DFT results

* (11-20)-oriented rhombohedral MgS2 surface in R-3m, rhombohedral, film thickness 3.9 Å: rVV10 (remark: doubtful: it includes the strain energy of another functional's geometry) surface energy σ 0.60 J m⁻²
* rhombohedral Bi2Sb2Se3Te3 in R3m, rhombohedral, bromine substituting for tellurium (site 2 of 3), site fraction 1/12: LDA (remark: doubtful: it includes the strain energy of another functional's geometry) substitution energy E_sub -0.31 eV
* trigonal TaWN2 in P3m1, trigonal, neutral nitrogen vacancy (next to 3 Ta and 1 W), 32-atom supercell at +0.8% equibiaxial strain parallel to (0001), pure elements as reservoirs: GGA-PBE defect formation enthalpy ΔH_f 1.32 eV
* wurtzite indium nitride in P63mc, hexagonal, carbon substituting for nitrogen, site fraction 1/18: r²SCAN+D3(BJ)-ATM (remark: doubtful: it includes the strain energy of another functional's geometry) substitution energy E_sub 3.29 eV
* monoclinic Pb2SeSO6 in Pm, monoclinic: GGA-PBEsol mean atomic volume 15.0 Å3/atom
* AlN in F-43m, Cd substituting for Al, 1 in 27: r²SCAN (remark: doubtful) substitution energy E_sub 6.46 eV
* rhombohedral B5P3As2 in R3m, rhombohedral, neutral lithium interstitial defect, cell size N_atoms = 40: r²SCAN largest host-atom relaxation distance 0.056 Å
* (1 1 0)-oriented orthorhombic IrCo2Ni surface in Pmmm, orthorhombic, film thickness 8.4 Å: GGA-PBE (remark: not the ground state) N(E) within ~0.2 eV of E_F 1.585 states/eV per atom, spin polarization P close to the Fermi level -41.42 %, largest atomic spin magnetic moment 1.748 μB